DFT results

At the DFT-r2SCAN level, a freestanding 0.95-nm-thick (110)-oriented thin film of Ir (iridium) (Fm3̄m, No. 225) (7-layer slab at 300 K, current in the [11̄0] direction, from site projections within atomic spheres) shows a relative contribution of atomic layer 1 from the top to the ballistic conductance of 18.6 %, a relative contribution of atomic layer 2 from the top to the ballistic conductance of 14.1 %, a relative contribution of atomic layer 3 from the top to the ballistic conductance of 10.9 % and a relative contribution of atomic layer 4 from the top to the ballistic conductance of 13.1 %.
At the DFT-r2SCAN level, a freestanding 1.28-nm-thick (100)-oriented thin film of NiSi (nickel monosilicide) (Pnma, No. 62) (20 atomic planes, both surfaces ending in Si 0.87 Å above the adjacent Ni plane as cut, current in the [010] direction at 300 K, from atomic-sphere projections) shows a fraction of the ballistic conductance carried by layer 7 from the top (Ni) of 7.3 %, a fraction of the ballistic conductance carried by layer 8 from the top (Si) of 1.5 %, a fraction of the ballistic conductance carried by layer 9 from the top (Si) of 1.4 % and a fraction of the ballistic conductance carried by layer 10 from the top (Ni) of 5.9 %.
At the DFT-r2SCAN level, a free-standing 0.68 nm thick (112) film of NbAs (I41md) (6 atomic layers, unlike faces with the top one Nb-terminated, 300 K, current along [1-10], by projection on atomic spheres) (remark: magnetic here, unlike the bulk, perhaps spuriously; functionals differ widely on its moments; gapped, so only thermal carriers conduct and the value is very unsure) shows a fraction of the ballistic conductance carried by layer 1 from the top (Nb) of 52.0 %, a fraction of the ballistic conductance carried by layer 2 from the top (As) of 4.4 %, a fraction of the ballistic conductance carried by layer 3 from the top (Nb) of 19.6 %, a fraction of the ballistic conductance carried by layer 4 from the top (As) of 2.0 %, a fraction of the ballistic conductance carried by layer 5 from the top (Nb) of 20.0 % and a fraction of the ballistic conductance carried by layer 6 from the top (As) of 2.2 %.
At the DFT-r2SCAN level, a freestanding nanowire (growth direction [100], diameter 2.14 nm) of NiAl (nickel monoaluminide) (Pm3̄m, No. 221) (88-atom Al₄₄Ni₄₄ repeat unit, axial transport at 300 K, atomic-sphere projection) (remark: the k-mesh may miscount a channel) shows a fraction of the ballistic conductance carried by undercoordinated atoms of 47.0 %.
At the DFT-r2SCAN level, a freestanding 0.75-nm-thick (110)-oriented thin film of CoSi₂ (cobalt disilicide) (Fm3̄m, No. 225) (4 atomic layers thick, top surface covered by an ordered hydrogen overlayer at 5 atoms nm⁻², T = 300 K, current ∥ [11̄0], from atomic-sphere projections) shows a fraction of the ballistic conductance carried by the adsorbed H atoms of 0.3 %, a layer-resolved ballistic conductance fraction (layer 1 from the top, mixed Co–Si plane) of 25.5 %, a layer-resolved ballistic conductance fraction (layer 2 from the top, mixed Co–Si plane) of 19.4 %, a layer-resolved ballistic conductance fraction (layer 3 from the top, mixed Co–Si plane) of 20.7 % and a layer-resolved ballistic conductance fraction (layer 4 from the top, mixed Co–Si plane) of 34.1 %.
According to DFT-r2SCAN, a free-standing 1.81 nm thick (110) film of MoSi2 (I4/mmm) (8 atomic layers, 300 K, current along [1-1-1], by projection on atomic spheres) has a layer-resolved ballistic conductance fraction (layer 7 from the top, mixed Mo–Si plane) of 6.4 % and a layer-resolved ballistic conductance fraction (layer 8 from the top, mixed Mo–Si plane) of 33.0 %.
According to DFT-r2SCAN, a freestanding nanowire (growth direction [21̄1̄0], diameter 0.95 nm) of MoP (molybdenum phosphide) (P6̄m2, No. 187) (16-atom Mo₈P₈ repeat unit, axial transport at 300 K, atomic-sphere projection) (remark: magnetic here, unlike the bulk, perhaps spuriously) has a fraction of the ballistic conductance carried by undercoordinated atoms of 64.0 %.
At the DFT-r2SCAN level, a freestanding nanowire (growth direction [111], diameter 0.8 nm) of Rh (rhodium) (Fm3̄m, No. 225) (24-atom repeat unit, axial transport at 300 K, atomic-sphere projection) (remark: magnetic here, unlike the bulk, perhaps spuriously; very sensitive to the Fermi level) shows a fraction of the ballistic conductance carried by undercoordinated atoms of 90.0 %.
According to DFT-r2SCAN, a freestanding 1.78-nm-thick (110)-oriented thin film of Mo (molybdenum) (Im3̄m, No. 229) (8 atomic layers thick, top surface covered by an ordered hydrogen overlayer at 7.1 atoms nm⁻², T = 300 K, current ∥ [11̄1̄], from atomic-sphere projections) has a fraction of the ballistic conductance carried by the adsorbed H atoms of 0.1 %, a relative contribution of atomic layer 1 from the top to the ballistic conductance of 17.7 %, a relative contribution of atomic layer 2 from the top to the ballistic conductance of 9.8 %, a relative contribution of atomic layer 3 from the top to the ballistic conductance of 10.8 %, a relative contribution of atomic layer 4 from the top to the ballistic conductance of 10.5 % and a relative contribution of atomic layer 5 from the top to the ballistic conductance of 10.7 %.
At the DFT-r2SCAN level, a freestanding 1.3-nm-thick (110)-oriented thin film of Al₃Sc (scandium trialuminide) (Pm3̄m, No. 221) (9 atomic layers, Al-terminated on both sides, T = 300 K, transport along [001], projected onto atomic spheres) shows a fraction of the ballistic conductance carried by layer 7 from the top (Al) of 4.7 %, a layer-resolved ballistic conductance fraction (layer 8 from the top, mixed Al–Sc plane) of 19.6 % and a fraction of the ballistic conductance carried by layer 9 from the top (Al) of 6.7 %.
According to DFT-r2SCAN, a freestanding 1.71-nm-thick (0001)-oriented thin film of Ru (ruthenium) (P6₃/mmc, No. 194) (8 atomic layers thick, top surface covered by an ordered fluorine overlayer at 7.9 atoms nm⁻², T = 300 K, current ∥ [112̄0], from atomic-sphere projections) has a fraction of the ballistic conductance carried by the adsorbed F atoms of 0.8 %, a relative contribution of atomic layer 1 from the top to the ballistic conductance of 15.4 %, a relative contribution of atomic layer 2 from the top to the ballistic conductance of 9.3 %, a relative contribution of atomic layer 3 from the top to the ballistic conductance of 10.6 %, a relative contribution of atomic layer 4 from the top to the ballistic conductance of 12.2 % and a relative contribution of atomic layer 5 from the top to the ballistic conductance of 11.6 %.
According to DFT-r2SCAN, a freestanding nanowire (growth direction [110], diameter 1.04 nm) of Au (gold) (Fm3̄m, No. 225) (14-atom repeat unit, axial transport at 300 K, atomic-sphere projection) has a fraction of the ballistic conductance carried by undercoordinated atoms of 72.0 %.
At the DFT-PBEsol level, a free-standing 0.64 nm diameter [111] nanowire of CoAl (Pm-3m) (14 atoms per repeat, as Al7Co7, 300 K, current along the wire, by projection on atomic spheres) (remark: a lower magnetic state may have been missed) shows a fraction of the ballistic conductance carried by undercoordinated atoms of 93.0 %.
According to DFT-r2SCAN, a free-standing 1.7 nm thick (001) film of TiSi2 (Fddd) (with a the shortest axis and c the longest, 8 atomic layers, with 5.1 O atoms/nm² adsorbed in an ordered layer on the top face, 300 K, current along [1-10], by projection on atomic spheres) has a layer-resolved ballistic conductance fraction (layer 6 from the top, mixed Ti–Si plane) of 10.7 %, a layer-resolved ballistic conductance fraction (layer 7 from the top, mixed Ti–Si plane) of 10.0 % and a layer-resolved ballistic conductance fraction (layer 8 from the top, mixed Ti–Si plane) of 17.5 %.
At the DFT-r2SCAN level, a free-standing 1.06 nm diameter [100] nanowire of Ag (Fm-3m) (21 atoms per repeat, 300 K, current along the wire, by projection on atomic spheres) shows a fraction of the ballistic conductance carried by undercoordinated atoms of 77.0 %.
At the DFT-r2SCAN level, a free-standing 1.88 nm thick (110) film of Nb (Im-3m) (8 atomic layers, 300 K, current along [1-1-1], by projection on atomic spheres) shows a relative contribution of atomic layer 1 from the top to the ballistic conductance of 13.0 %, a relative contribution of atomic layer 2 from the top to the ballistic conductance of 10.2 %, a relative contribution of atomic layer 3 from the top to the ballistic conductance of 13.0 % and a relative contribution of atomic layer 4 from the top to the ballistic conductance of 13.8 %.
According to DFT-r2SCAN, a free-standing 1.48 nm diameter [110] nanowire of CuAl2 (I4/mcm) (102 atoms per repeat, as Al68Cu34, 300 K, current along the wire, by projection on atomic spheres) (remark: the k-mesh may miscount a channel) has a fraction of the ballistic conductance carried by undercoordinated atoms of 55.0 %.
At the DFT-r2SCAN level, a freestanding 1.75-nm-thick (100)-oriented thin film of CoSi (cobalt monosilicide) (P2₁3, No. 198) (projected on atom-centered spheres, at 300 K, transport along the better-conducting in-plane <100> axis, 32 atomic layers thick, two Co/Si surfaces each cut 0.87 Å above the adjacent Co/Si layer) (remark: magnetic here, unlike the bulk, perhaps spuriously; functionals differ widely on its moments) shows a fraction of the ballistic conductance carried by layer 7 from the top (Si) of 0.5 %, a fraction of the ballistic conductance carried by layer 8 from the top (Co) of 5.2 %, a fraction of the ballistic conductance carried by layer 9 from the top (Co) of 4.8 %, a fraction of the ballistic conductance carried by layer 10 from the top (Si) of 0.2 %, a fraction of the ballistic conductance carried by layer 11 from the top (Si) of 0.2 % and a fraction of the ballistic conductance carried by layer 12 from the top (Co) of 3.5 %.
At the DFT-r2SCAN level, a freestanding 1.91-nm-thick (110)-oriented thin film of AlIr (Pm3̄m, No. 221) (9-layer slab at 300 K, current in the [001] direction, from site projections within atomic spheres) shows a layer-resolved ballistic conductance fraction (layer 1 from the top, mixed Al–Ir plane) of 20.0 %, a layer-resolved ballistic conductance fraction (layer 2 from the top, mixed Al–Ir plane) of 12.7 %, a layer-resolved ballistic conductance fraction (layer 3 from the top, mixed Al–Ir plane) of 8.5 %, a layer-resolved ballistic conductance fraction (layer 4 from the top, mixed Al–Ir plane) of 6.0 % and a layer-resolved ballistic conductance fraction (layer 5 from the top, mixed Al–Ir plane) of 5.8 %.
According to DFT-r2SCAN, a freestanding nanowire (growth direction [21̄1̄0], diameter 1.14 nm) of TaN (tantalum nitride) (P6̄m2, No. 187) (28-atom Ta₁₄N₁₄ repeat unit, axial transport at 300 K, atomic-sphere projection) (remark: magnetic here, unlike the bulk, perhaps spuriously) has a fraction of the ballistic conductance carried by undercoordinated atoms of 70.0 %.
At the DFT-r2SCAN level, a freestanding 0.98-nm-thick (100)-oriented thin film of AlPt (P2₁3, No. 198) (N = 8 atomic layers, both surfaces ending in Al/Pt, truncated 0.92 Å above the next Al/Pt layer, T = 300 K, J ∥ lower-conductance in-plane <100> axis, atomic-sphere-projected weights) shows a layer-resolved ballistic conductance fraction (layer 1 from the top, mixed Al–Pt plane) of 14.9 %, a layer-resolved ballistic conductance fraction (layer 2 from the top, mixed Al–Pt plane) of 14.6 %, a layer-resolved ballistic conductance fraction (layer 3 from the top, mixed Al–Pt plane) of 9.5 %, a layer-resolved ballistic conductance fraction (layer 4 from the top, mixed Al–Pt plane) of 11.1 %, a layer-resolved ballistic conductance fraction (layer 5 from the top, mixed Al–Pt plane) of 10.3 % and a layer-resolved ballistic conductance fraction (layer 6 from the top, mixed Al–Pt plane) of 10.3 %.
At the DFT-r2SCAN level, a freestanding 0.62-nm-thick (111)-oriented thin film of NiSi₂ (nickel disilicide) (Fm3̄m, No. 225) (atomic layers: 6, termination: Si on Ni (both surfaces), as-cut outer layer spacing: 0.78 Å, adsorbate: O (ordered, top surface, 8 atoms/nm²), temperature: 300 K, current direction: [101̄], projection: atomic spheres) shows a fraction of the ballistic conductance carried by layer 6 from the top (Si) of 16.9 %.
At the DFT-r2SCAN level, a freestanding 0.76-nm-thick (110)-oriented thin film of Cu (copper) (Fm3̄m, No. 225) (6 atomic layers thick, top surface covered by an ordered chlorine overlayer at 5.5 atoms nm⁻², T = 300 K, current ∥ [11̄0], from atomic-sphere projections) shows a relative contribution of atomic layer 6 from the top to the ballistic conductance of 16.0 %.
According to DFT-r2SCAN, a freestanding 1.3-nm-thick (100)-oriented thin film of TiSi (titanium monosilicide) (Pnma, No. 62) (16 atomic planes, both surfaces ending in Ti 0.86 Å above the adjacent Si plane as cut, current in the [010] direction at 300 K, from atomic-sphere projections) (remark: very sensitive to the Fermi level) has a fraction of the ballistic conductance carried by layer 7 from the top (Si) of 0.5 % and a fraction of the ballistic conductance carried by layer 8 from the top (Ti) of 10.3 %.